First-principles data

GGA-PBEsol run on Au₃Sb₂, (0001) film, thickness ~8 Å, Pt replacing the outermost Au atoms finished: mean distance to the nearest neighbour = 2.637 Å, height between the outermost atoms = 6.253 Å, distance from a replaced site to the nearest atom of the rest of the film = 2.575 Å
r²SCAN run on V₃Mo [Cmcm, #63], (001) surface plane, t_film = 8.6 Å finished: mean distance to the nearest neighbour = 2.526 Å, distance between the film's outermost nuclei = 6.370 Å, shortest distance between two atoms = 2.501 Å